{"compound": "monoclinic ZrO2", "space_group": "P21/c", "system": "vacancy of O next to interstitial H, charge -2, spin 1/2, on the O site with 4 Zr at a mean 2.21 Å, about C1 symmetry, nucleus: Zr with 6 O at 2.11 to 2.29 Å, with the most spin", "method": "DD-PBE0 on HSE06 geometries", "remark": "hardly checked against measurements for such a metal; the orbital term is left out, and may be large; the isotropic part lacks core polarization", "axial ⁹¹Zr hyperfine coupling b (A∥ = a + 2b) [MHz]": 7.59}